Computed values

trigonal hafnium zirconium titanium nitride Hf₂ZrTiN₄ (112̄0) surface [No. 156], film thickness 7.7 Å / r2SCAN / D(E) averaged from about 0.2 eV below to about 0.2 eV above EF 0.498 states/eV per atom
trigonal Mg₃RhPt₂ intermetallic [No. 164], (101̄0) facet, film thickness 3.8 Å / PBEsol (remark: doubtful) / D(E) averaged from about 0.2 eV below to about 0.2 eV above EF 0.812 states/eV per atom
iron cobalt germanide FeCo₄Ge, (100) thin film, about 15 Å thick, orientation given in the ordered crystal's axes, with platinum in place of the outermost cobalt / r2SCAN / D(E) averaged from about 0.2 eV below to about 0.2 eV above EF 0.678 states/eV per atom / spin polarization near the Fermi level -53.92 % / highest spin moment of any atom 3.048 μ_B
tetragonal La₄AgAl intermetallic [No. 123] / r2SCAN / D(E) averaged from about 0.2 eV below to about 0.2 eV above EF 1.119 states/eV per atom